Pb2Zn2SeSTe2 (space group #6), in the Pb2Sn2SeSTe2 lattice by GGA-PBEsol (remark: doubtful: a control may not isolate what it is meant to, or may not be quite as described) => lowest optical phonon at the zone centre (negative if imaginary) 19.70 cm⁻¹
zircon-type ScVO4 (space group #141), external pressure of 8 GPa by HISS => lowest optical phonon at the zone centre (negative if imaginary) 80.96 cm⁻¹
Cu3Sn2Pb (space group #155) by PET-OMat-S (machine-learned potential) => lowest optical phonon at the zone centre (negative if imaginary) 59.72 cm⁻¹
L10 FePt (space group P4/mmm) by MEAM (force field) => lowest optical phonon at the zone centre (negative if imaginary) 172.7 cm⁻¹
MgZnSe2 (space group #160), external pressure of 6 GPa by GGA-PBEsol => lowest optical phonon at the zone centre (negative if imaginary) 36.87 cm⁻¹, mean lattice thermal conductivity at 300 K 6.187 W/(m K), lattice thermal conductivity across the c axis at 300 K 6.522 W/(m K), lattice thermal conductivity along the c axis at 300 K 5.516 W/(m K), mean lattice thermal conductivity at 300 K with a single isotope of each element 6.348 W/(m K)
InSb-I, [110] axis strained uniaxially by +1.2% by r2SCAN meta-GGA => lowest optical phonon at the zone centre (negative if imaginary) 171.4 cm⁻¹
BaCu2HfS4 (space group #23), [100] axis strained uniaxially by -1.2% by GGA-PBEsol => lowest optical phonon at the zone centre (negative if imaginary) -31.43 cm⁻¹, mean electronic relative permittivity 7.280, long-wavelength refractive index (mean over directions) 2.698
Mg3BN3 (space group P4/mmm) by GGA-PBEsol => lowest optical phonon at the zone centre (negative if imaginary) 145.3 cm⁻¹
Co2Ge2STe3 (space group #160), in the Sn2Ge2STe3 lattice by r2SCAN meta-GGA => lowest optical phonon at the zone centre (negative if imaginary) -31.75 cm⁻¹
Cd4S2SeTe (space group P3m1) by r2SCAN meta-GGA => lowest optical phonon at the zone centre (negative if imaginary) 24.31 cm⁻¹, mean lattice thermal conductivity at 300 K 3.929 W/(m K), lattice thermal conductivity across the c axis at 300 K 4.287 W/(m K), lattice thermal conductivity along the c axis at 300 K 3.212 W/(m K), mean lattice thermal conductivity at 300 K with a single isotope of each element 3.995 W/(m K)
RbNiPF6 (space group #143) by r2SCAN meta-GGA => lowest optical phonon at the zone centre (negative if imaginary) 51.98 cm⁻¹
Mg2As2O7 (space group #12), external pressure of 15 GPa by GGA-PBEsol => lowest optical phonon at the zone centre (negative if imaginary) -132.3 cm⁻¹